Calculations on Au on the Si site (Au_Si) in quartz (SiO2) (#154) (charge -2, spin 1/2, about C1 symmetry, nucleus: O with 1 Si at 1.57 Å and 1 Au at 1.97 Å, 1.97 Å from the atom with the most spin, the lower in isotropic coupling's size of 2 such) with HSE yield a principal ¹⁷O hyperfine value (smallest in size) of -1.80 MHz, a principal ¹⁷O hyperfine value (middle in size) of -2.43 MHz, a principal ¹⁷O hyperfine value (largest in size) of -31.7 MHz and a core-polarization part of the isotropic ¹⁷O hyperfine coupling of 7.06 MHz. Calculations on Cr on the Hf site (Cr_Hf) in monoclinic HfO2 (charge 0, spin 1, about C1 symmetry, nucleus: O with 1 Cr at 2.06 Å and 3 Hf at 2.17 to 2.26 Å, 2.06 Å from the atom with the most spin) with HSE yield a principal ¹⁷O hyperfine value (smallest in size) of 0.79 MHz, a principal ¹⁷O hyperfine value (middle in size) of -2.58 MHz, a principal ¹⁷O hyperfine value (largest in size) of 5.80 MHz and a core-polarization part of the isotropic ¹⁷O hyperfine coupling of -1.59 MHz. With HSE, we obtain for an interstitial Cu atom (Cu_i) in α-Al2O3 (#167) (charge +2, spin 1/2, about Ci symmetry, nucleus: O with 4 Al at 1.84 to 2.00 Å, 4.61 Å from the atom with the most spin, mean of 4 alike) a principal ¹⁷O hyperfine value (smallest in size) of -0.46 MHz, a principal ¹⁷O hyperfine value (middle in size) of -0.46 MHz, a principal ¹⁷O hyperfine value (largest in size) of -1.95 MHz and a core-polarization part of the isotropic ¹⁷O hyperfine coupling of 0.30 MHz.